DFT results

[r²SCAN+rVV10] amorphous SiO2 with 4.1 OH/nm², band of the symmetric Si-O stretch of O bonded to two Si (mixed with the skeletal bend at Si bonded to C, Cl and two O; the higher in wavenumber of 2 such; 3 modes per cell) at the reacting site after the step O-H* + O-Si(nPr)Cl2* → (O)2Si(nPr)Cl* + HCl (earlier: Si(nPr)Cl3 binds at O-H and loses Cl as HCl), lateral cell size 1.5 nm² (remark: not checked against measurements; one small patch, and a learned potential made the glass; the product may have lower forms; less sure, as it couples to atoms that were held): infrared intensity (per cell, field normal to the surface) = 6.7 km/mol
[PBEsol] hydroxylated m-ZrO2(-111) (4.5 μ-OH per nm²), band of the Hf-O stretch of O bonded to Hf and Zr (one mode per cell) at the reacting site after the step O-HfCl3* + H2O → O-HfCl2(OH)* + HCl (earlier: HfCl4 binds at O-H and loses Cl as HCl), lateral cell size 1.3 nm² (remark: not checked against measurements; the product may have lower forms): infrared intensity (per cell, field normal to the surface) = 0.5 km/mol
[r2SCAN] amorphous GaZnO_x (Ga/Zn = 1/2), Zn atom (with a share of the trapped electrons; neighbours O at 1.98, 2.01 and 2.09 Å; nearest metal Ga at 2.46 Å; 1.54 Å from the defect) at an O vacancy (charge 0; the missing O was bonded to 1 Ga and 2 Zn; nearest metals Ga at 1.5 Å, Zn at 1.5 Å, Zn at 1.9 Å, Ga at 3.0 Å and Zn at 3.3 Å) (remark: not checked against measurements; a learned potential made the glass; with the core hole its sign may differ): initial-state Zn 1s binding-energy shift (relative to its element's mean in the defect-free film) = 0.40 eV, initial-state Zn 1s binding-energy shift (relative to the same atom without the defect) = 0.73 eV
[PBEsol ΔSCF on r²SCAN+rVV10 geometries] bare Co(0001), Cl atom (bonded to Hf, and to 3 Co of the surface; one of 2 alike) of intact adsorbed HfCp2Cl2, coverage 1.19 per nm² (remark: its lab check passed, but had no case like this): core-level Cl 2p3/2 binding energy (from the Fermi level, calibrated to one measured line) = 199.44 eV
[RPBE] lattice diffusion of Ti in Cu (remark: the same calculation in r2SCAN missed its lab check): migration barrier of the pair of substitutional Ti and a vacancy on Cu sites = 0.63 eV
[HSE06 ΔSCF] a-Al2O3 on (-201)-oriented β-Ga2O3, O atom (bonded to 1 H at 0.97 Å and 3 Ga at 1.92 to 2.21 Å; bonded to the added H; 5.8 Å into the β-Ga2O3 from the interface) at an O vacancy with added 2 H (charge +2; 2.4 Å into the β-Ga2O3 from the interface) in a stack (remark: atoms' shifts narrowly missed their lab check; one small model of the interface; the glass has partly ordered): core-level O 1s binding-energy shift (relative to the mean line inside the β-Ga2O3 without the defect) = 2.75 eV
[transition-state theory with Eckart tunneling on r²SCAN-D4//ωB97X-D3(BJ)] gas-phase proton-transfer reaction Ti(CH3)Cl3 + CH3OH → Ti(CH3O)Cl3 + CH4 (remark: the same calculation in ωB97M-V missed its lab check on rates): log10 of the rate constant in cm³ molecule⁻¹ s⁻¹ (100 °C, high-pressure limit) = -16.3, log10 of the rate constant in cm³ molecule⁻¹ s⁻¹ (200 °C, high-pressure limit) = -16.0, log10 of the rate constant in cm³ molecule⁻¹ s⁻¹ (300 °C, high-pressure limit) = -15.8, log10 of the rate constant in cm³ molecule⁻¹ s⁻¹ (400 °C, high-pressure limit) = -15.6
[RPBE//rev-vdW-DF2] loss of CH3 from adsorbed Al(CH3)2Cl, giving Al(CH3)Cl* and CH3*, on Al-terminated RuAl(100) already carrying 6.5 CH3 per nm², simulation cell of 1.07 nm² in the surface plane (remark: the saddle has no imaginary mode on a rigid slab; the layer rearranges into a higher form than its reference, and a lower one may exist; it binds differently on the clean surface): energy of the transition state less that on the clean surface, both relative to the gas = 3.02 eV
[HSE06 (partly with r²SCAN force constants) + T-matrix] 4H-SiC (P63mc), Ru on Si's site, 4H polytype, hexagonal (h) Si site, neutral (remark: not checked against measurements; from a small supercell, whose images affect the defect strongly): lowest resonant phonon-scattering frequency (sharp or broad, from the scattering phase shifts) = 4.5 THz
[r²SCAN on r²SCAN+rVV10 geometries] (100)-oriented Si0.5Ge0.5 with a bare surface (tilted dimers, p(2×2) superstructure), surface Si atom (bonded to Si and 2 Ge, and to S of the adsorbate; 0.7 Å below the adsorbate-free surface's top heavy atom) beside intact adsorbed H2S, adsorption density 0.82 nm⁻² (remark: one random arrangement of the alloy; at best metastable, as a reacted form is lower): Bader charge of Si (ground state) = 0.26 e, Bader charge of Si (with the core hole, counting its charge) = -0.47 e
[HSE06 on r²SCAN geometries] amorphous In-Ga oxide (In:Ga = 1:5), O atom (bonded to 3 In and 1 Ga at 1.89 to 2.33 Å), defect-free, quenched sample 7 (remark: such values missed their lab check; a learned potential made the glass): quadrupole coupling C_Q of ¹⁷O = -2.20 MHz
[PBEsol] hydroxylated m-HfO2(-111) with 2.3 terminal and 2.3 bridging OH groups per nm², band of the rock of CH3 bonded to Al and Hf (mixed with the rock of CH3 bonded to Al; 2 modes per cell) at the reacting site after the step O-H* + AlMe3 → O-AlMe2* + CH4, lateral cell size 1.3 nm² (remark: such values missed their lab check in r2SCAN+rVV10; the product may have lower forms): harmonic wavenumber (intensity-weighted mean) = 572 cm-1
[optB88-vdW//rev-vdW-DF2] the reaction CH3C(CH)NH2* → CH2C(CH)NH2* + H* on Al/Cu-terminated θ-CuAl2(101) (remark: not checked against measurements; the surface itself rearranges): reaction energy (each species adsorbed separately) = 0.42 eV
[r2SCAN] Si2 Ti1 (Cmcm), cobalt diffusion by exchange with a vacancy, on the Si site, paired with a V_Si, axes a < c < b (remark: this method missed its lab check): activation energy of diffusion at a fixed vacancy concentration = 1.19 eV
[HSE06] N_O near the a-Al2O3/a-InGaZnO4 interface, 0.4 Å into the amorphous Al2O3 from interface 2, at a site bonded to 2 Al + 2 In, Fermi level at the VBM of amorphous InGaZnO4, against N2 molecules and O2 molecules (remark: one site in one model; includes a wider rearrangement of the stack; not converged with the cell's size; not checked against measurements): formation energy (charge +3) = -0.54 eV
[r2SCAN] Al diffusion along the Σ11 (113)[1-10] symmetric tilt grain boundary in bcc Mo (remark: this method missed its lab check): activation energy including any defect formation (along [1-10]) = 1.95 eV, activation energy including any defect formation (along [33-2]) = 3.03 eV, activation energy in the easiest direction minus the bulk's = -2.50 eV, activation energy in the easiest direction minus the bulk's, plus the segregation energy = -2.97 eV